First-principles data

When SrAu2SiTe4 (I222) is calculated with r²SCAN+rVV10, the principal EFG component Vzz at the Au site is -35.7 ×10²¹ V/m² and the Au quadrupolar asymmetry parameter ηQ is 0.08. When CaAuIn4 (No. 51) is calculated with DFT (r2SCAN), the principal EFG component Vzz at the Au site is 21.1 ×10²¹ V/m² and the Au quadrupolar asymmetry parameter ηQ is 0.69. We ran DFT (r2SCAN) on La11Ag9Au4 (No. 65) and found that its principal EFG component Vzz at the Au site is 18.3 ×10²¹ V/m², its Au quadrupolar asymmetry parameter ηQ is 0.32, its absolute value of the nuclear quadrupole coupling constant of gold is 242 MHz and its highest-frequency Au NQR line is 123 MHz. When YMg4Au2 (No. 136) is calculated with DFT (r2SCAN), the principal EFG component Vzz at the Au site is 5.85 ×10²¹ V/m², the Au quadrupolar asymmetry parameter ηQ is 0.66, the absolute value of the nuclear quadrupole coupling constant of gold is 77.4 MHz and the highest-frequency Au NQR line is 41.4 MHz. When Ti8Mo2Ir (No. 12) is calculated with DFT (r2SCAN), the principal EFG component Vzz at the Ir site is 5.57 ×10²¹ V/m² and the Ir quadrupolar asymmetry parameter ηQ is 0.41. We ran DFT (r2SCAN) on Sc4RhAu2Zn (No. 166) and found that its principal EFG component Vzz at the Au site is 2.60 ×10²¹ V/m², its Au quadrupolar asymmetry parameter ηQ is 0.00, its absolute value of the nuclear quadrupole coupling constant of gold is 34.5 MHz and its highest-frequency Au NQR line is 17.2 MHz. We ran DFT (r2SCAN) on La8Au2In (No. 12) and found that its principal EFG component Vzz at the Au site is -13.0 ×10²¹ V/m², its Au quadrupolar asymmetry parameter ηQ is 0.80, its absolute value of the nuclear quadrupole coupling constant of gold is 172 MHz and its highest-frequency Au NQR line is 94.9 MHz. We ran r²SCAN+rVV10 on SrLa2Bi2 (P4/mbm) and found that its principal EFG component Vzz at the Sr site is 0.39 ×10²¹ V/m², its Sr quadrupolar asymmetry parameter ηQ is 0.69, its absolute value of the nuclear quadrupole coupling constant of strontium is 2.85 MHz, its highest-frequency Sr NQR line is 0.457 MHz, its principal EFG component Vzz at the La site is -7.52 ×10²¹ V/m² and its La quadrupolar asymmetry parameter ηQ is 0.68.